Calculated properties

## (001) YWSbO₆ surface in P2/c, #13
r2SCAN meta-GGA results
remark: perhaps lowered by a distortion
surface energy per unit area: 0.50 J m⁻²

## PtIn in C2/m, (31-1) surface
r2SCAN meta-GGA results
surface energy per unit area: 1.05 J m⁻²